Calculated properties

Formula, Symmetry, System, Method, Remark, E_form [eV per atom]
Y2Sc2AlInN6, P2/m, -, LAK, doubtful: it includes the strain energy of another functional's geometry, -1.36
TlCuSnN₂, "P4̄m2, No. 115", -, LDA, -, 0.58
Sr₂ZrNbO₆, "P4/mmm, No. 123", -, PBE, -, -3.01
Ge₂SbAlTe₅, "P3m1, No. 156", -, rVV10, -, -0.16
Y5Ni2Bi, I4/mcm, -, PBEsol, -, -0.48
TiMoAl₄, "P2/c, No. 13", -, BLYP, -, -0.25
BiSbSeTe₂, "R3m, No. 160", -, PBE, doubtful: it includes the strain energy of another functional's geometry, -0.23
In₃Au₃GaSb, "R3m, No. 160", -, PBE, -, -0.11
CSi₃O₈, "R3m, No. 160", -, SevenNet-l3i5+D3(BJ) (machine-learned potential), -, -2.19
Li₂NbAsO₆, "R3, No. 146", -, SevenNet-0 (machine-learned potential), -, -1.99
PtNi3Ge4, Pm, -, r²SCAN, doubtful: it includes the strain energy of another functional's geometry, -0.32
Zr₄GeAs₇, "Pm, No. 6", -, LDA, doubtful: it includes the strain energy of another functional's geometry, -0.91
Ru2FeBi, Fm-3m, -, r²SCAN, -, 0.30
Pb2CGe, P3m1, -, SCAN, doubtful: it includes the strain energy of another functional's geometry, 1.01
Ga₃AlP₂N₂, "P3m1, No. 156", -, PBEsol, -, -0.30
InAlO₃, "P6₃/mmc, No. 194", -, PBE, doubtful: it includes the strain energy of another functional's geometry, -2.22
In₄SbAs₃, "P4̄3m, No. 215", -, rSCAN, -, -0.33
Sc₂InN₃, "C2/m, No. 12", -, PBEsol, -, -1.29
AuCu₄In₃, "P6̄m2, No. 187", -, PBEsol, -, 0.19
BaMn2HfO6, R3, -, PBEsol, doubtful: it includes the strain energy of another functional's geometry, -2.51
Pb₂ZrSnO₆, "P4/mmm, No. 123", -, LDA, -, -2.26
W₃MoO₁₂, "I4mm, No. 107", -, PBE, doubtful: it includes the strain energy of another functional's geometry, -2.11
Sn₂SeS, -, 2D sheet, PET-OMat-S (machine-learned potential), -, -0.42
Sr2LaNbO6, P4/mmm, -, r²SCAN, doubtful: it includes the strain energy of another functional's geometry, -2.92